Calculated properties

- bare Mo(110), reaction MoO2Cl2 → MoO2Cl* + Cl* at a full inhibitor layer of pinacolborane (bound by HBpin → BC6H12O2* + ½ H2; 2.6 per nm²), 1.54 nm² cell: optB88-vdW//r2SCAN+rVV10 (remark: not checked against measurements; other bonds change too) reaction energy (from the separated reactants to the adsorbed products) -2.92 eV
- a-HfO2 (6.7 OH/nm²), reaction O-H* + Hf(NMe2)4 → O-Hf(NMe2)3* + HNMe2 (Hf(NMe2)4 = tetrakis(dimethylamido)hafnium) at a full inhibitor layer of butyl(dimethylamino)dimethylsilane (bound by SiMe2(nBu)(NMe2) + H* → SiC6H15* + C2H7N; 2.5 per nm²), less one molecule per cell,, 10 Pa gas pressure, 1.19 nm² cell: transition-state theory on rev-vdW-DF2//r2SCAN+rVV10 (remark: not checked against measurements; one patch of a glass that a learned potential made; with estimated vibrations) log10 of the net rate per site in s⁻¹, ignoring competing reactions (150 °C) -2.8, log10 of the net rate per site in s⁻¹, ignoring competing reactions (250 °C) -3.5, log10 of the net rate per site in s⁻¹, ignoring competing reactions (350 °C) -4.0